Ru(0001) (clean surface), S atom (in F3S; bonded to 3 F, and to Ru of the surface) of reacted SF6 (split into F3S (on Ru) and 3 × F (on Ru)), surface concentration Γ = 0.99 nm⁻² by r2SCAN ΔSCF on r2SCAN+rVV10 geometries (remark: not checked against measurements; other products may be lower) → core-level S 2p3/2 binding-energy shift (relative to S bonded to 6 F in gaseous SF6, after adding the adsorbate-free surface's work function) -7.86 eV, initial-state part of the S 2p3/2 shift (relative to S bonded to 6 F in gaseous SF6, after adding the adsorbate-free surface's work function) -3.60 eV, final-state (screening) part of the S 2p3/2 shift (relative to S bonded to 6 F in gaseous SF6, after adding the adsorbate-free surface's work function) -4.26 eV
bare Co(0001), S atom (bonded to H and C, and to 2 Co of the surface) of intact adsorbed EtSH, coverage 1.19 per nm² by PBEsol ΔSCF on r2SCAN+rVV10 geometries (remark: not checked against measurements; at best metastable, as a reacted form is lower) → core-level S 2p3/2 binding-energy shift (relative to S bonded to H and C in gaseous EtSH, after adding the adsorbate-free surface's work function) -0.30 eV
α-cristobalite SiO2(101) surface with 4.9 single silanol groups per nm², S atom (in C2H7HfO2S; bonded to H and Hf; accepting an H bond from O) of the adsorbed product of the step O-Hf(OMe)3* + H2S → O-Hf(OMe)2(SH)* + MeOH (earlier: Hf(OMe)4 monomer binds at O-H and loses OMe as MeOH), surface concentration Γ = 0.61 nm⁻² by r2SCAN ΔSCF on r2SCAN+rVV10 geometries (remark: not checked against measurements; the product may have lower forms) → core-level S 2p3/2 binding-energy shift (relative to S bonded to 2 H in gaseous H2S) -2.20 eV, initial-state part of the S 2p3/2 shift (relative to S bonded to 2 H in gaseous H2S) -0.45 eV, final-state (screening) part of the S 2p3/2 shift (relative to S bonded to 2 H in gaseous H2S) -1.75 eV
bare RuAl (110) substrate, S atom (bonded to H and C, and to 2 Ru of the surface) of intact adsorbed BuSH, surface concentration Γ = 1.00 nm⁻² by RPBE ΔSCF on r2SCAN+rVV10 geometries (remark: not checked against measurements; at best metastable, as a reacted form is lower) → core-level S 2p3/2 binding-energy shift (relative to S bonded to H and C in gaseous BuSH, after adding the adsorbate-free surface's work function) -0.34 eV
bare MgO (100) substrate, S atom (in SH; bonded to H, and to Mg of the surface; accepting an H bond from O) of reacted H2S (split into SH (on Mg) and H (on O)), surface concentration Γ = 0.71 nm⁻² by r2SCAN ΔSCF on r2SCAN+rVV10 geometries (remark: not checked against measurements; other products may be lower) → core-level S 2p3/2 binding-energy shift (relative to S bonded to 2 H in gaseous H2S) -4.60 eV, initial-state part of the S 2p3/2 shift (relative to S bonded to 2 H in gaseous H2S) -2.62 eV, final-state (screening) part of the S 2p3/2 shift (relative to S bonded to 2 H in gaseous H2S) -1.98 eV
0.5 ML O(3-fold hollow)/Mo(110)-(2×1), S atom (in CH3O3S; bonded to 3 O and C) of reacted MeSO3H (split into CH3O3S (on Mo) and H (on O)), surface concentration Γ = 0.89 nm⁻² by r2SCAN ΔSCF on r2SCAN+rVV10 geometries (remark: not checked against measurements; other products may be lower) → core-level S 2p3/2 binding-energy shift (relative to S bonded to 3 O and C in gaseous MeSO3H, after adding the adsorbate-free surface's work function) -1.07 eV, initial-state part of the S 2p3/2 shift (relative to S bonded to 3 O and C in gaseous MeSO3H, after adding the adsorbate-free surface's work function) 1.46 eV, final-state (screening) part of the S 2p3/2 shift (relative to S bonded to 3 O and C in gaseous MeSO3H, after adding the adsorbate-free surface's work function) -2.53 eV
bare NiAl (110) substrate, S atom (bonded to 2 C, and to Ni of the surface) of intact adsorbed thiophene, surface concentration Γ = 1.08 nm⁻² by r2SCAN ΔSCF on r2SCAN+rVV10 geometries (remark: not checked against measurements) → core-level S 2p3/2 binding-energy shift (relative to S bonded to 2 C in gaseous thiophene, after adding the adsorbate-free surface's work function) -1.90 eV, initial-state part of the S 2p3/2 shift (relative to S bonded to 2 C in gaseous thiophene, after adding the adsorbate-free surface's work function) 1.13 eV, final-state (screening) part of the S 2p3/2 shift (relative to S bonded to 2 C in gaseous thiophene, after adding the adsorbate-free surface's work function) -3.03 eV
β-Si3N4(0001) with 6.0 NH2 and 6.0 NH per nm², S atom (bonded to N of the surface; accepting 2 H bonds from N) of adsorbed atomic S, coverage 0.67 per nm² by PBEsol ΔSCF on r2SCAN+rVV10 geometries (remark: not checked against measurements; at best metastable, as a reacted form is lower) → core-level S 2p3/2 binding-energy shift (relative to S bonded to 2 H in gaseous H2S) -4.97 eV
bare (010)-oriented β-Ga2O3 surface, S atom (in C2H5S; bonded to C, and to 2 Ga of the surface) of reacted EtSH (split into C2H5S (on Ga) and H (on O)), surface concentration Γ = 0.73 nm⁻² by HSE06 ΔSCF on r2SCAN+rVV10 geometries (remark: not checked against measurements; the surface is metastable, as it has a lower form; other products may be lower) → core-level S 2p3/2 binding-energy shift (relative to S bonded to H and C in gaseous EtSH) -0.53 eV
NH2/H-terminated AlN(10-10) (one NH2 on each top-layer Al, one H on each top-layer N), S atom (in SH, which has no bond to the surface; bonded to H; accepting 5 H bonds from N) of reacted H2S (split into SH (with no bond to the surface) and H (on N)), surface concentration Γ = 1.08 nm⁻² by r2SCAN ΔSCF on r2SCAN+rVV10 geometries (remark: not checked against measurements; other products may be lower) → core-level S 2p3/2 binding-energy shift (relative to S bonded to 2 H in gaseous H2S) -5.42 eV, initial-state part of the S 2p3/2 shift (relative to S bonded to 2 H in gaseous H2S) -3.10 eV, final-state (screening) part of the S 2p3/2 shift (relative to S bonded to 2 H in gaseous H2S) -2.32 eV
hydroxylated monoclinic ZrO2 (-111) facet with 4.5 μ-OH groups per nm², S atom (in CH3O3S; bonded to 3 O and C) of reacted MeSO3H (split into CH3O3S (on Zr) and H (on O)), surface concentration Γ = 0.75 nm⁻² by PBEsol ΔSCF on r2SCAN+rVV10 geometries (remark: not checked against measurements; other products may be lower) → core-level S 2p3/2 binding-energy shift (relative to S bonded to 3 O and C in gaseous MeSO3H) -1.33 eV
H/Si(100)-(2×1) (1 ML, one H per dimer atom), S atom (in F2S; bonded to 2 F, and to 2 Si of the surface) of reacted SF4 (split into F2S (on Si) and 2 × F (on Si)), surface concentration Γ = 0.85 nm⁻² by r2SCAN ΔSCF on r2SCAN+rVV10 geometries (remark: not checked against measurements; other products may be lower; less sure, as electrons probably drifted into a level that the hole pulls down) → core-level S 2p3/2 binding-energy shift (relative to S bonded to 4 F in gaseous SF4) -8.37 eV, final-state (screening) part of the S 2p3/2 shift (relative to S bonded to 4 F in gaseous SF4) -3.88 eV